Simulation summary

Calculations on a suspended 1.21 nm diameter [2-1-10]-oriented nanowire of MoP (molybdenum phosphide) [P-6m2, No. 187] (26-atom Mo13P13 repeat unit) with PBEsol on rescaled r²SCAN geometries (remark: functionals differ widely on its moments) yield a maximum atomic magnetic moment of 0.28 μ_B, a minimum atomic magnetic moment m_min (negative when opposite to the largest moment) of -0.24 μ_B and a sum of local magnetic moments per 26-atom cell of 0.11 μ_B.